Crystal & Space group & System & Functional & Remark & Result \\
\hline
Nb2W2S7Se & No. 6 & neutral S vacancy (V_S) (site 7 of 7), 24-atom supercell, elemental reference states & LDA & doubtful: it includes the strain energy of another functional's geometry & formation energy 3.76 eV \\
CuAg7Cd4 & P-3m1 & - & r2SCAN & - & density of states within about 0.4 eV of the Fermi level 0.324 states/eV per atom \\
(010)-oriented CoNiGe2 surface & No. 26 & film 5.9 angstroms in thickness & PBE & - & work function 4.34 eV \\
ScRu & - & slab model of the (110) surface, t ≈ 9 Å, outermost Sc atoms replaced with Zr & PBE & - & work function 4.17 eV \\